Relaxed structures from a DFT study of interstitial B at the coincidence interface of Si-terminated CoSi2(111) with N-terminated wurtzite AlN(000-1)

They can include metastable forms and reference structures, such as a clean host or a free molecule. Learned potentials proposed many of the starting structures, and made any amorphous part.

A periodic cell (Al52BCo36N52Si72), relaxed in r2SCAN with the first 53 atoms held:
213
Lattice="11.2757 0 0 -5.6379 9.765 0 -1.1469 0.1713 22.6088" pbc="T T T"
Co 1.336 0.037 0.411
Co 5.09 0.062 0.425
Co 3.143 3.246 0.444
Co -0.554 3.274 0.433
Co -2.417 6.636 0.377
Co 5.113 6.554 0.401
Co 3.284 9.759 0.373
Co 6.971 3.286 0.582
Si -0.534 5.492 1.172
Si 3.195 5.456 1.185
Si 1.358 8.713 1.197
Si 5.07 2.213 1.343
Si 8.859 2.172 1.307
Si 6.989 5.485 1.274
Si 5.119 8.709 1.316
Si -2.42 8.757 1.317
Si 1.305 2.182 1.351
N 0.176 6.709 19.482
N 4.488 2.232 19.63
N 7.559 2.936 19.614
N -0.649 3.712 19.625
N 2.351 4.533 19.625
N 5.415 5.24 19.62
N -2.798 5.924 19.609
N 3.19 7.514 19.621
N -2.012 8.928 19.637
N 0.988 9.7 19.614
N 9.715 0.719 19.677
N 1.488 1.466 19.693
N -5.023 8.213 19.681
Al 6.229 1.706 20.177
Al 4.09 4 20.186
Al 7.144 4.7 20.184
Al -1.04 5.482 20.207
Al 1.856 6.281 20.202
Al -0.272 8.388 20.196
Al 3.259 0.918 20.273
Al -1.973 2.517 20.271
Al 1.117 3.248 20.291
Al 4.889 6.96 20.266
Al -3.301 7.631 20.295
Al 2.716 9.279 20.291
Al 0.179 0.21 20.4
Si 0.177 4.501 22.486
Si -5.459 7.832 22.547
Si 2.111 7.807 22.468
Si -1.71 7.852 22.473
Si -1.66 1.294 22.553
Si 2.057 1.276 22.568
Si 5.848 1.311 22.583
Si 3.943 4.515 22.59
Si -3.594 4.557 22.588
Co 0.189 6.721 22.59
Si 8.873 0.043 2.75
Si -2.417 6.591 2.748
Si 1.357 6.579 2.724
Si 1.346 0.05 2.79
Si 5.096 0.063 2.776
Si -0.528 3.291 2.772
Si 3.221 3.283 2.799
Si 6.986 3.3 2.839
Si 5.11 6.58 2.755
Co -0.507 5.504 3.44
Co 3.217 5.494 3.448
Co 6.98 5.505 3.534
Co 1.344 8.734 3.483
Co 1.339 2.202 3.615
Co 5.113 2.204 3.619
Co 8.88 2.192 3.57
Co -2.412 8.746 3.583
Co 5.096 8.75 3.583
Si -2.391 4.404 4.204
Si 1.354 4.403 4.281
Si 5.09 4.407 4.296
Si -4.298 7.677 4.34
Si -0.527 7.669 4.314
Si 3.214 7.654 4.324
Si -0.531 1.138 4.407
Si 3.227 1.14 4.413
Si 7.009 1.117 4.38
Si -0.494 5.537 5.728
Si 3.231 5.502 5.735
Si 8.9 2.211 5.823
Si 6.967 5.551 5.78
Si 1.362 8.752 5.8
Si 1.366 2.223 5.886
Si 5.142 2.212 5.87
Si -2.41 8.775 5.868
Si 5.076 8.812 5.867
Co -2.4 4.471 6.462
Co 5.102 4.436 6.638
Co 1.387 4.473 6.59
Co 3.187 7.656 6.638
Co -0.503 7.674 6.654
Co -4.335 7.753 6.676
Co 7.12 1.103 6.842
Co 3.263 1.16 6.757
Co -0.547 1.2 6.863
Si 7.047 3.344 7.097
Si -0.521 3.434 7.119
Si 5.056 6.599 7.148
Si -2.434 6.595 7.157
Si 5.155 0.082 7.284
Si 3.211 3.322 7.285
Si 1.392 0.122 7.405
Si 1.336 6.577 7.403
Si 3.31 9.667 7.583
Si 5.254 3.631 8.772
Si -2.362 3.973 8.75
Si 1.319 4.418 8.806
Si -4.415 6.968 8.813
Si -0.645 7.232 8.896
Si 3.208 7.282 8.899
Si 7.037 0.458 9.063
Si -0.538 0.828 9.111
Co 7.187 2.658 9.229
Co 5.021 5.765 9.225
Co -0.42 3.045 9.314
Co -2.488 6.056 9.34
Co 3.522 2.363 9.379
Co -4.536 9.061 9.534
Co -0.927 9.487 9.455
Co 1.458 6.265 10.124
Si 7.021 4.787 10.173
Co 3.242 9.252 10.219
Si 5.5 1.702 10.348
Si 9.042 2.024 10.343
Si 3.562 4.398 10.344
Si -0.699 5.166 10.315
Si 1.434 2.639 10.395
Si -2.81 7.943 10.39
Si 2.853 0.591 10.474
Si 4.981 7.552 10.492
Si 0.658 8.359 10.522
B -5.848 9.544 10.852
N 7.054 4.724 12.04
N 6.024 1.7 12.136
N 9.182 2.362 12.14
N 3.962 4.053 12.137
N -1.03 5.332 12.133
N 1.12 3.061 12.166
N 1.914 6.188 12.216
N 4.968 7.048 12.23
N -3.154 7.709 12.193
N -0.097 8.424 12.216
N 0.079 0.159 12.281
N 3.116 0.837 12.292
N 2.729 9.225 12.268
Al 7.427 2.941 12.631
Al -2.809 5.894 12.618
Al -0.686 3.561 12.67
Al 5.329 5.252 12.683
Al 9.631 0.646 12.835
Al 4.333 2.243 12.756
Al 2.265 4.476 12.8
Al 0.231 6.642 12.765
Al 3.157 7.479 12.754
Al -4.939 8.206 12.818
Al -1.865 8.931 12.812
Al 1.053 9.773 12.822
Al 1.422 1.347 12.877
N 4.449 2.218 14.65
N 7.505 2.943 14.567
N -0.697 3.64 14.586
N 5.36 5.206 14.601
N -2.859 5.919 14.556
N 9.704 0.689 14.711
N 1.445 1.41 14.727
N 2.305 4.431 14.678
N 0.157 6.686 14.66
N 3.205 7.459 14.669
N -4.994 8.198 14.688
N -1.965 8.942 14.683
N 1.024 9.743 14.693
Al 6.204 1.726 15.242
Al -2.027 2.441 15.231
Al 4.053 3.971 15.25
Al 7.101 4.698 15.19
Al -1.137 5.405 15.184
Al 1.907 6.203 15.231
Al 4.942 6.958 15.241
Al -3.265 7.667 15.245
Al 0.153 0.169 15.316
Al 3.196 0.927 15.279
Al 1.019 3.174 15.275
Al -0.247 8.448 15.255
Al 2.762 9.209 15.268
N 6.224 1.714 17.138
N -2.001 2.452 17.131
N 4.075 3.971 17.145
N 7.115 4.701 17.102
N -1.13 5.422 17.075
N 1.919 6.216 17.11
N 4.946 6.969 17.141
N -3.293 7.683 17.139
N -0.27 8.461 17.125
N 0.168 0.188 17.196
N 3.199 0.938 17.168
N 1.044 3.194 17.16
N 2.764 9.227 17.156
Al 0.169 6.695 17.633
Al 4.488 2.211 17.736
Al 7.546 2.949 17.719
Al -0.689 3.695 17.731
Al 2.333 4.479 17.729
Al 5.39 5.223 17.722
Al -2.839 5.935 17.713
Al 3.203 7.477 17.726
Al -2.003 8.94 17.74
Al 1.022 9.709 17.722
Al 9.709 0.701 17.774
Al 1.467 1.444 17.789
Al -5.024 8.203 17.777

A periodic cell (Al52BCo36N52Si72), relaxed in r2SCAN with the first 53 atoms held:
213
Lattice="11.2757 0 0 -5.6379 9.765 0 -1.1469 0.1713 22.6088" pbc="T T T"
Co 1.336 0.037 0.411
Co 5.09 0.062 0.425
Co 3.143 3.246 0.444
Co -0.554 3.274 0.433
Co -2.417 6.636 0.377
Co 5.113 6.554 0.401
Co 3.284 9.759 0.373
Co 6.971 3.286 0.582
Si -0.534 5.492 1.172
Si 3.195 5.456 1.185
Si 1.358 8.713 1.197
Si 5.07 2.213 1.343
Si 8.859 2.172 1.307
Si 6.989 5.485 1.274
Si 5.119 8.709 1.316
Si -2.42 8.757 1.317
Si 1.305 2.182 1.351
N 0.176 6.709 19.482
N 4.488 2.232 19.63
N 7.559 2.936 19.614
N -0.649 3.712 19.625
N 2.351 4.533 19.625
N 5.415 5.24 19.62
N -2.798 5.924 19.609
N 3.19 7.514 19.621
N -2.012 8.928 19.637
N 0.988 9.7 19.614
N 9.715 0.719 19.677
N 1.488 1.466 19.693
N -5.023 8.213 19.681
Al 6.229 1.706 20.177
Al 4.09 4 20.186
Al 7.144 4.7 20.184
Al -1.04 5.482 20.207
Al 1.856 6.281 20.202
Al -0.272 8.388 20.196
Al 3.259 0.918 20.273
Al -1.973 2.517 20.271
Al 1.117 3.248 20.291
Al 4.889 6.96 20.266
Al -3.301 7.631 20.295
Al 2.716 9.279 20.291
Al 0.179 0.21 20.4
Si 0.177 4.501 22.486
Si -5.459 7.832 22.547
Si 2.111 7.807 22.468
Si -1.71 7.852 22.473
Si -1.66 1.294 22.553
Si 2.057 1.276 22.568
Si 5.848 1.311 22.583
Si 3.943 4.515 22.59
Si -3.594 4.557 22.588
Co 0.189 6.721 22.59
Si 1.354 6.538 2.707
Si 5.089 6.53 2.746
Si -2.421 6.559 2.738
Si 5.081 0.025 2.778
Si -0.531 3.241 2.77
Si 3.202 3.246 2.797
Si 6.961 3.258 2.841
Si -4.306 9.78 2.79
Si 3.238 9.76 2.751
Co -0.499 5.45 3.418
Co 8.864 2.141 3.545
Co 3.193 5.444 3.476
Co 6.967 5.473 3.512
Co 1.342 8.685 3.462
Co 1.331 2.162 3.628
Co 5.075 2.16 3.62
Co -2.441 8.708 3.582
Co 5.097 8.676 3.582
Si -2.399 4.362 4.127
Si 6.978 1.057 4.339
Si 1.34 4.34 4.321
Si 5.082 4.365 4.283
Si -0.54 7.606 4.25
Si 3.2 7.605 4.337
Si -0.545 1.062 4.375
Si 3.196 1.08 4.445
Si -4.312 7.619 4.367
Si -0.49 5.405 5.707
Si 6.962 5.452 5.749
Si 8.868 2.05 5.798
Si 3.184 5.414 5.778
Si 1.326 8.647 5.783
Si 1.343 2.117 5.911
Si 5.089 2.113 5.871
Si -2.463 8.687 5.858
Si 5.092 8.673 5.876
Co -2.399 4.3 6.346
Co -0.542 7.545 6.522
Co 5.12 4.371 6.608
Co -0.57 1.017 6.734
Co 7.004 1.015 6.737
Co 1.34 4.349 6.702
Co 3.155 7.569 6.663
Co 3.185 1.033 6.842
Co -4.309 7.592 6.782
Si 7.056 3.241 7.043
Si -0.573 3.232 7.135
Si -2.402 6.426 7.065
Si 5.022 6.525 7.172
Si -0.567 9.678 7.248
Si 3.248 3.224 7.25
Si 1.238 6.505 7.407
Si 3.213 9.665 7.5
Si -4.341 9.787 7.622
Si -2.398 4.287 8.588
Si 5.38 3.686 8.737
Si -0.883 7.462 8.767
Si 3.154 7.067 8.914
Si 6.781 0.421 8.97
Si -0.53 1.293 8.986
Si 1.844 4.304 8.953
Si -4.684 7.77 9.008
Co 7.351 2.633 9.241
Co -0.294 3.709 9.324
Co 5.259 5.901 9.307
Co -2.898 6.376 9.274
Co 3.499 2.63 9.446
B 8.72 0.907 9.498
Co -1.083 9.642 9.452
Co 1.051 6.374 9.794
Co 2.643 8.87 10.182
Co -4.861 9.734 10.236
Si 5.524 1.823 10.347
Si -1.991 2.637 10.347
Si 7.066 4.809 10.257
Si 1.229 2.504 10.416
Si 3.917 4.512 10.436
Si -1.048 5.549 10.354
Si 4.78 7.846 10.517
Si -2.943 8.258 10.467
Si 0.418 8.444 10.533
Si 2.924 0.844 10.601
N 6.081 1.801 12.128
N -2.01 2.507 12.127
N 7.091 4.797 12.098
N 1.099 3.123 12.168
N 4.041 4.167 12.199
N -1.117 5.494 12.168
N 1.891 6.236 12.25
N 4.954 7.186 12.211
N -3.163 7.839 12.243
N 0.214 0.257 12.274
N -0.149 8.509 12.257
N 2.747 9.288 12.254
N 3.195 1 12.384
Al 9.738 0.695 12.703
Al 7.484 3.011 12.667
Al -0.648 3.714 12.7
Al 5.374 5.401 12.726
Al -2.844 6.035 12.707
Al 4.421 2.353 12.822
Al 2.274 4.533 12.774
Al 0.228 6.73 12.787
Al 3.132 7.54 12.759
Al -4.954 8.343 12.815
Al 1.08 9.838 12.793
Al 1.451 1.437 12.931
Al -1.873 9.044 12.878
N 9.729 0.753 14.639
N 7.538 3.003 14.583
N -0.676 3.733 14.602
N 5.384 5.288 14.626
N -2.863 6 14.61
N 4.497 2.294 14.696
N 2.329 4.478 14.669
N 0.16 6.752 14.68
N 3.215 7.515 14.676
N -4.992 8.259 14.702
N -1.96 9.016 14.733
N 1.036 9.804 14.68
N 1.476 1.49 14.779
Al -1.992 2.489 15.214
Al 7.114 4.755 15.216
Al -1.132 5.479 15.211
Al 1.919 6.253 15.217
Al 2.787 9.277 15.232
Al 0.164 0.236 15.296
Al 3.219 1.004 15.308
Al 6.24 1.776 15.26
Al 1.04 3.245 15.291
Al 4.073 4.042 15.264
Al 4.95 7.032 15.258
Al -3.274 7.745 15.274
Al -0.232 8.513 15.267
N -1.985 2.482 17.122
N 7.122 4.73 17.119
N -1.126 5.459 17.093
N 1.927 6.248 17.106
N -0.257 8.497 17.136
N 2.777 9.266 17.138
N 0.172 0.226 17.19
N 3.213 0.978 17.191
N 6.241 1.745 17.151
N 1.052 3.238 17.174
N 4.084 4.01 17.156
N 4.952 7.005 17.154
N -3.29 7.723 17.161
Al 0.179 6.727 17.632
Al 4.502 2.245 17.74
Al 7.562 2.975 17.721
Al -0.682 3.727 17.732
Al 2.341 4.514 17.732
Al 5.396 5.257 17.727
Al -2.836 5.97 17.719
Al 3.207 7.511 17.719
Al -1.993 8.974 17.743
Al 1.037 9.738 17.722
Al 9.718 0.73 17.77
Al 1.473 1.477 17.785
Al -5.022 8.241 17.779

A periodic cell (Al52BCo36N52Si72), relaxed in r2SCAN with the first 53 atoms held:
213
Lattice="11.2757 0 0 -5.6379 9.765 0 -1.1469 0.1713 22.6088" pbc="T T T"
Co 1.336 0.037 0.411
Co 5.09 0.062 0.425
Co 3.143 3.246 0.444
Co -0.554 3.274 0.433
Co -2.417 6.636 0.377
Co 5.113 6.554 0.401
Co 3.284 9.759 0.373
Co 6.971 3.286 0.582
Si -0.534 5.492 1.172
Si 3.195 5.456 1.185
Si 1.358 8.713 1.197
Si 5.07 2.213 1.343
Si 8.859 2.172 1.307
Si 6.989 5.485 1.274
Si 5.119 8.709 1.316
Si -2.42 8.757 1.317
Si 1.305 2.182 1.351
N 0.176 6.709 19.482
N 4.488 2.232 19.63
N 7.559 2.936 19.614
N -0.649 3.712 19.625
N 2.351 4.533 19.625
N 5.415 5.24 19.62
N -2.798 5.924 19.609
N 3.19 7.514 19.621
N -2.012 8.928 19.637
N 0.988 9.7 19.614
N 9.715 0.719 19.677
N 1.488 1.466 19.693
N -5.023 8.213 19.681
Al 6.229 1.706 20.177
Al 4.09 4 20.186
Al 7.144 4.7 20.184
Al -1.04 5.482 20.207
Al 1.856 6.281 20.202
Al -0.272 8.388 20.196
Al 3.259 0.918 20.273
Al -1.973 2.517 20.271
Al 1.117 3.248 20.291
Al 4.889 6.96 20.266
Al -3.301 7.631 20.295
Al 2.716 9.279 20.291
Al 0.179 0.21 20.4
Si 0.177 4.501 22.486
Si -5.459 7.832 22.547
Si 2.111 7.807 22.468
Si -1.71 7.852 22.473
Si -1.66 1.294 22.553
Si 2.057 1.276 22.568
Si 5.848 1.311 22.583
Si 3.943 4.515 22.59
Si -3.594 4.557 22.588
Co 0.189 6.721 22.59
Si 1.361 6.539 2.7
Si 5.107 6.529 2.74
Si -2.405 6.56 2.739
Si 3.249 9.765 2.745
Si 5.092 0.025 2.771
Si -0.518 3.243 2.773
Si 3.217 3.234 2.79
Si 6.976 3.255 2.838
Si -4.277 9.781 2.78
Co 3.204 5.428 3.45
Co -0.485 5.458 3.43
Co 8.877 2.142 3.549
Co 6.983 5.472 3.513
Co 1.343 8.69 3.466
Co 5.131 8.688 3.55
Co 1.356 2.156 3.625
Co 5.091 2.152 3.631
Co -2.408 8.706 3.601
Si -2.386 4.362 4.131
Si 3.232 7.604 4.235
Si 6.995 1.065 4.344
Si 1.356 4.328 4.306
Si 5.101 4.358 4.264
Si -0.522 7.607 4.296
Si -0.523 1.068 4.371
Si -4.285 7.622 4.357
Si 3.217 1.077 4.463
Si -0.48 5.397 5.708
Si 3.229 5.384 5.731
Si 6.983 5.452 5.745
Si 8.888 2.077 5.797
Si 1.357 8.676 5.774
Si 5.154 8.692 5.819
Si 1.363 2.097 5.906
Si 5.117 2.098 5.89
Si -2.398 8.688 5.871
Co -2.378 4.313 6.356
Co 3.239 7.57 6.497
Co 5.131 4.365 6.595
Co -0.479 7.529 6.638
Co -0.56 1.022 6.74
Co 1.381 4.311 6.692
Co 7.05 1.022 6.792
Co -4.277 7.619 6.776
Co 3.212 1.013 6.913
Si -0.556 3.228 7.133
Si 7.072 3.253 7.061
Si -2.405 6.417 7.07
Si 1.4 6.483 7.116
Si 5.077 6.524 7.093
Si 3.268 3.221 7.261
Si 3.271 9.628 7.322
Si -0.489 9.714 7.346
Si -4.343 9.8 7.615
Si -2.425 4.304 8.622
Si 5.322 3.663 8.726
Si 3.163 7.143 8.722
Si -1.181 7.633 8.797
Si -0.534 1.338 8.977
Si 1.875 4.437 9.027
Si -4.816 7.809 8.994
Si 7.163 0.459 9.061
Co 7.281 2.739 9.248
Co 5.193 5.912 9.24
Co -0.258 3.822 9.262
Co -3.054 6.414 9.255
Co 3.522 2.507 9.403
Co 0.794 6.559 9.378
Co -1.242 9.747 9.459
Si 9.226 2.486 10.242
Si 5.573 1.762 10.311
Si 6.99 4.806 10.253
Si -1.1 5.604 10.287
Co -4.998 9.707 10.304
Si 1.177 2.564 10.383
Si 3.853 4.458 10.402
Co 2.496 8.464 10.358
Si -3.082 8.273 10.476
Si 0.252 8.538 10.503
Si 2.771 0.852 10.621
Si 4.677 7.713 10.551
B 1.82 6.76 10.955
N 6.052 1.774 12.121
N 9.237 2.49 12.064
N 7.048 4.791 12.095
N -1.147 5.522 12.123
N 1.051 3.147 12.16
N 4.004 4.139 12.197
N -3.219 7.84 12.248
N 0.167 0.25 12.307
N 1.865 6.267 12.312
N 4.93 7.142 12.264
N -0.222 8.513 12.266
N 2.714 9.301 12.286
N 3.125 1.01 12.39
Al 7.461 2.994 12.624
Al -0.707 3.722 12.647
Al 9.701 0.716 12.708
Al 5.34 5.361 12.745
Al -2.89 6.032 12.687
Al 4.393 2.33 12.803
Al 2.257 4.484 12.786
Al 0.112 6.756 12.836
Al 3.174 7.606 12.836
Al -4.996 8.334 12.828
Al 1.038 9.828 12.803
Al 1.391 1.455 12.935
Al -1.941 9.057 12.879
N 9.699 0.759 14.646
N 7.515 2.998 14.56
N -0.711 3.741 14.571
N 5.357 5.276 14.64
N -2.886 5.999 14.597
N 4.468 2.288 14.686
N 2.298 4.496 14.663
N 0.139 6.751 14.694
N 3.194 7.518 14.714
N -5.021 8.258 14.716
N -1.994 9.017 14.735
N 1.005 9.799 14.689
N 1.441 1.502 14.783
Al -2.019 2.495 15.207
Al 7.095 4.746 15.209
Al -1.165 5.471 15.214
Al 0.136 0.239 15.3
Al 3.187 1.008 15.307
Al 6.215 1.779 15.252
Al 1.002 3.254 15.286
Al 4.049 4.033 15.267
Al 1.899 6.258 15.252
Al 4.938 7.023 15.277
Al -3.301 7.742 15.277
Al -0.266 8.524 15.278
Al 2.759 9.291 15.25
N 6.227 1.748 17.145
N -1.998 2.486 17.117
N 7.111 4.728 17.113
N -1.141 5.459 17.091
N 1.912 6.249 17.121
N -0.274 8.498 17.14
N 2.762 9.27 17.147
N 0.158 0.227 17.192
N 3.197 0.979 17.189
N 1.035 3.244 17.168
N 4.066 4.008 17.155
N 4.939 7.002 17.165
N -3.304 7.72 17.162
Al 0.162 6.728 17.639
Al 4.489 2.244 17.741
Al 7.55 2.975 17.721
Al -0.697 3.728 17.736
Al 2.328 4.511 17.739
Al 5.385 5.253 17.73
Al -2.85 5.969 17.722
Al 3.197 7.515 17.727
Al -2.01 8.975 17.747
Al 1.023 9.741 17.726
Al 9.706 0.734 17.773
Al 1.458 1.48 17.786
Al -5.034 8.243 17.783

A periodic cell (Al52BCo36N52Si72), relaxed in r2SCAN with the first 53 atoms held:
213
Lattice="11.2757 0 0 -5.6379 9.765 0 -1.1469 0.1713 22.6088" pbc="T T T"
Co 1.336 0.037 0.411
Co 5.09 0.062 0.425
Co 3.143 3.246 0.444
Co -0.554 3.274 0.433
Co -2.417 6.636 0.377
Co 5.113 6.554 0.401
Co 3.284 9.759 0.373
Co 6.971 3.286 0.582
Si -0.534 5.492 1.172
Si 3.195 5.456 1.185
Si 1.358 8.713 1.197
Si 5.07 2.213 1.343
Si 8.859 2.172 1.307
Si 6.989 5.485 1.274
Si 5.119 8.709 1.316
Si -2.42 8.757 1.317
Si 1.305 2.182 1.351
N 0.176 6.709 19.482
N 4.488 2.232 19.63
N 7.559 2.936 19.614
N -0.649 3.712 19.625
N 2.351 4.533 19.625
N 5.415 5.24 19.62
N -2.798 5.924 19.609
N 3.19 7.514 19.621
N -2.012 8.928 19.637
N 0.988 9.7 19.614
N 9.715 0.719 19.677
N 1.488 1.466 19.693
N -5.023 8.213 19.681
Al 6.229 1.706 20.177
Al 4.09 4 20.186
Al 7.144 4.7 20.184
Al -1.04 5.482 20.207
Al 1.856 6.281 20.202
Al -0.272 8.388 20.196
Al 3.259 0.918 20.273
Al -1.973 2.517 20.271
Al 1.117 3.248 20.291
Al 4.889 6.96 20.266
Al -3.301 7.631 20.295
Al 2.716 9.279 20.291
Al 0.179 0.21 20.4
Si 0.177 4.501 22.486
Si -5.459 7.832 22.547
Si 2.111 7.807 22.468
Si -1.71 7.852 22.473
Si -1.66 1.294 22.553
Si 2.057 1.276 22.568
Si 5.848 1.311 22.583
Si 3.943 4.515 22.59
Si -3.594 4.557 22.588
Co 0.189 6.721 22.59
Si 8.87 0.032 2.747
Si -2.446 6.58 2.74
Si 1.345 6.564 2.698
Si 5.097 6.568 2.749
Si 1.325 0.038 2.775
Si 5.076 0.057 2.774
Si -0.547 3.256 2.771
Si 3.204 3.263 2.798
Si 6.958 3.276 2.847
Co -0.529 5.476 3.4
Co 3.198 5.483 3.437
Co 6.957 5.487 3.522
Co 1.338 8.722 3.466
Co 1.323 2.172 3.618
Co 5.072 2.181 3.644
Co 8.857 2.167 3.576
Co -2.448 8.747 3.572
Co 5.091 8.736 3.583
Si -2.416 4.384 4.179
Si 1.331 4.383 4.213
Si -0.549 7.643 4.189
Si 5.067 4.395 4.293
Si 3.205 7.642 4.295
Si -4.321 7.656 4.344
Si -0.554 1.113 4.422
Si 6.976 1.103 4.384
Si 3.187 1.118 4.459
Si -0.532 5.477 5.68
Si 3.185 5.482 5.732
Si 8.853 2.158 5.84
Si 6.908 5.51 5.766
Si 1.336 8.739 5.795
Si -2.485 8.773 5.85
Si 1.326 2.129 5.903
Si 5.066 2.162 5.91
Si 5.061 8.78 5.882
Co -2.455 4.416 6.429
Co -0.56 7.65 6.433
Co 1.351 4.378 6.475
Co 5.051 4.425 6.628
Co 3.164 7.634 6.594
Co -4.346 7.688 6.697
Co 7.038 1.083 6.842
Co -0.587 1.138 6.866
Co 3.156 1.075 6.923
Si -2.427 6.549 7.028
Si 6.983 3.324 7.1
Si -0.562 3.398 7.108
Si 1.26 6.546 7.21
Si 5.014 6.59 7.164
Si 3.158 3.299 7.27
Si -0.542 9.739 7.282
Si 3.237 9.632 7.597
Si -4.364 9.776 7.655
Si -2.464 4.125 8.733
Si 1.281 4.325 8.745
Si -0.905 7.447 8.711
Si 5.16 3.736 8.783
Si 3.062 7.266 8.938
Si -4.655 7.557 8.946
Si 6.967 0.527 9.081
Si -0.678 0.882 9.111
Co -2.794 6.289 9.234
Co 7.102 2.758 9.254
Co -0.567 3.12 9.296
Co 5.06 5.895 9.27
Co 3.354 2.572 9.423
Co -1.113 9.64 9.443
Co 0.989 6.445 9.472
Co 3.269 9.382 10.086
Si 6.943 4.859 10.222
Si -0.865 5.323 10.196
Si 5.429 1.799 10.347
Si 8.942 2.099 10.337
Si 1.223 2.513 10.409
Si -2.929 8.16 10.427
Si 0.438 8.405 10.429
Co -4.948 9.487 10.351
Si 3.648 4.471 10.543
Si 4.852 7.687 10.54
Si 2.848 0.772 10.592
B 2.148 5.812 10.857
N 6.059 1.727 12.129
N 9.185 2.397 12.128
N 7.077 4.779 12.074
N -1.047 5.398 12.058
N 1.096 3.085 12.175
N -3.12 7.766 12.212
N -0.082 8.454 12.187
N 2.802 9.245 12.221
N 0.231 0.187 12.331
N 4.084 4.032 12.29
N 1.991 6.177 12.3
N 4.957 7.099 12.255
N 3.186 0.934 12.373
Al 7.447 2.977 12.646
Al -0.691 3.615 12.633
Al -2.795 5.954 12.636
Al 9.756 0.653 12.746
Al 0.233 6.673 12.724
Al 5.374 5.308 12.758
Al 3.21 7.547 12.833
Al -4.923 8.265 12.819
Al -1.838 8.988 12.835
Al 1.119 9.794 12.765
Al 1.46 1.388 12.936
Al 4.431 2.261 12.861
Al 2.334 4.405 12.852
N 7.528 2.969 14.578
N -0.679 3.68 14.567
N -2.833 5.949 14.565
N 0.188 6.702 14.624
N 9.742 0.712 14.669
N 4.5 2.231 14.727
N 2.331 4.437 14.715
N 5.393 5.245 14.657
N 3.224 7.485 14.708
N -4.97 8.206 14.709
N -1.936 8.966 14.702
N 1.059 9.758 14.659
N 1.489 1.452 14.785
Al -1.996 2.457 15.205
Al 7.133 4.721 15.211
Al -1.113 5.43 15.18
Al 1.927 6.216 15.241
Al -0.212 8.468 15.245
Al 0.181 0.191 15.298
Al 3.227 0.948 15.313
Al 6.25 1.731 15.259
Al 1.028 3.198 15.296
Al 4.089 3.991 15.281
Al 4.973 6.99 15.275
Al -3.245 7.692 15.254
Al 2.796 9.252 15.259
N -1.982 2.463 17.119
N 7.134 4.711 17.117
N -1.113 5.438 17.072
N 1.93 6.228 17.116
N -3.276 7.695 17.148
N -0.247 8.47 17.119
N 0.181 0.199 17.192
N 3.218 0.945 17.195
N 6.25 1.718 17.151
N 1.051 3.212 17.177
N 4.09 3.985 17.168
N 4.958 6.984 17.165
N 2.781 9.246 17.152
Al 0.182 6.706 17.635
Al 4.508 2.219 17.739
Al 7.567 2.956 17.72
Al -0.681 3.708 17.731
Al 2.344 4.489 17.734
Al 5.405 5.236 17.729
Al -2.824 5.948 17.715
Al 3.213 7.494 17.726
Al -1.985 8.947 17.741
Al 1.04 9.717 17.725
Al 9.726 0.714 17.77
Al 1.477 1.453 17.787
Al -5.01 8.219 17.778
